{"compound": "hexagonal-diamond Ge(112̄0) surface", "space_group": "P6₃/mmc", "system": "12.0 Å film, hydrogen-capped", "method": "SevenNet-l3i5+D3(BJ) (machine-learned potential)", "surface energy referenced to the bulk and molecular H₂ [J/m2]": 0.593}
{"compound": "zinc-blende SiGe(110) surface", "space_group": "F4̄3m", "system": "9.8 Å film, hydrogen-capped", "method": "WC", "surface energy referenced to the bulk and molecular H₂ [J/m2]": 0.279}